Calculated properties

[DFT-HSE06] Hf4CoAl (I422): formation energy from the elements = -0.07 eV atom⁻¹
[DFT-PBEsol] Hf2Ir (I4/mmm): formation energy from the elements = -0.64 eV atom⁻¹
[DFT-r2SCAN] Cs2Ca2SbBi (P4mm): formation energy from the elements = -0.98 eV atom⁻¹
[DFT-r2SCAN] Ba2Sb (Fm-3m): formation energy from the elements = -1.07 eV atom⁻¹